DFT results

crystal	space group	functional	formation energy from the elements [eV atom⁻¹]	experiment
Ba3Ti3O6(BO3)2	#157	r²SCAN	-3.22	-
SnGe2O5	Pbam	r²SCAN	-1.54	-
HfZrTiN3	#151	r²SCAN	-1.89	-
Ta6Nb4O22BrF3	#1	r²SCAN+D4	-2.96	-
Bi2OSe2	#129	r²SCAN+rVV10	-0.74	-
GdBi5MnGe5Te15	#8	r²SCAN+rVV10	-0.30	-
Na2ZnH2Te	#62	r²SCAN+rVV10	-0.52	-
Na2AlO2	#166	r²SCAN	-2.10	-
Cs2NiO4	#62	r²SCAN	-0.97	-
AlSi2S	#166	HSE06	-0.49	-
NaCa3La3Cd6As6Se5	#156	r²SCAN	-1.27	-
Zr4Se3S5	#160	r²SCAN+rVV10	-1.70	-
LiCaMgPd13Si2	#99	r²SCAN	-0.52	-
K4In4Ta5W3O24	#160	r²SCAN	-2.42	-
Ba16SrCu8Te7O48	#123	r²SCAN+U	-2.05	-
Ti5Pd25Te8	#87	PBEsol	-0.47	-
SrLaZnTaO6	P21	HSEsol	-3.02	-
Ti2Si	#189	r²SCAN	-0.71	-
Nd6CO7	#149	r²SCAN	-2.90	-
rutile titanium dioxide	-	r²SCANh	-3.35	formation enthalpy = -944 kJ/mol (rutile, 298.15 K)
Rh2NbGa	Fm-3m	r²SCAN	-0.56	-
NiHfF7	#13	r²SCAN+rVV10	-3.10	-
NaBa2Y2Os6Si6	#139	r²SCAN	-0.63	-
Hf3TaVSi3N	P-31m	r²SCAN	-1.09	-